DFT results

1. TiS2 (space group P42/mnm): optB86b-vdW (remark: without LO-TO splitting) highest phonon wavenumber at q = 0 (without LO–TO splitting) 401 cm-1
2. Y4AsBi2Sb (space group Cmmm, orthorhombic): DFT-r2SCAN DOS within ~0.4 eV of EF 0.123 states/eV per atom, highest zone-center phonon frequency of the computed cell 193.2 cm-1, mixing energy relative to Y4AsSb3 and Y4AsBi3 in the Cmmm structure 10.38 meV/atom
3. AgCuAsO4 (space group I-4, tetragonal), +1.5% shear strain between [100] and [001]: DFT-r2SCAN lowest optical phonon frequency at Γ (imaginary shown as negative) 77.72 cm-1
4. BaPd2Sn (space group R-3m, rhombohedral): AM05 (remark: without LO-TO splitting) highest phonon wavenumber at q = 0 (without LO–TO splitting) 193 cm-1